Task: estimate the DFT-HSE06 result for zirconium at the hafnium position (ZrHf) in monoclinic HfO2 [No. 14] (charge -1, spin 1/2, about C1 symmetry, nucleus: Hf with 7 O at 2.07 to 2.25 Å, 3.32 Å from the atom with the most spin) (remark: hardly checked against measurements for such a metal; the orbital term is left out, and may be large; the isotropic part lacks core polarization).
Answer: ¹⁷⁷Hf HFC principal value A_ii (lowest in magnitude) -5.51 MHz, ¹⁷⁷Hf principal hyperfine coupling constant (middle by magnitude) -13.3 MHz and ¹⁷⁷Hf principal hyperfine coupling constant (largest in magnitude) -14.8 MHz